Calculated properties

r²SCAN+rVV10 predicts that (001)-oriented polar orthorhombic Hf0.5Zr0.5O2 (space group Pca2_1) between short-circuited titanium-terminated TiN(111) electrodes (8 cation planes thick, ordered alloy, rock-salt TiN strained to fit the film, single domain, polarization counted from cubic fluorite, with Ge in place of all the outermost cations at its top interface, polarized away from the top interface, at the interface that the polarization points away from) (remark: not checked against measurements; an interface reacted; the film became distorted at an interface; the film reconstructed here) has an areal density of contacts from the film's O to the electrode's Ti of 22.7 per nm², a shortest length of contacts from the film's O to the electrode's Ti of 1.91 Å, a mean length of contacts from the film's O to the electrode's Ti of 2.02 Å, an areal density of contacts from the film's Ge to the electrode's Ti of 17.7 per nm², a shortest length of contacts from the film's Ge to the electrode's Ti of 2.73 Å and a mean length of contacts from the film's Ge to the electrode's Ti of 2.99 Å.